With r2SCAN+rVV10 with HSE06 band edges, we obtain for WSTe/PdSe2 bilayer (remark: this method failed a lab check: barrier for holes) an Ev(PdSe2) - Ev(WSTe) of -1.232 eV. With r2SCAN+rVV10, we obtain for the ZnSnAs2(110) [I-42d]/InGaP2(112) [P-4m2] [zincblende (110)] interface, coincidence cell 3 an interfacial work of separation of 1.69 J/m², a closest atomic contact across the interface of 2.33 Å and an interface dipole barrier of -0.03 eV.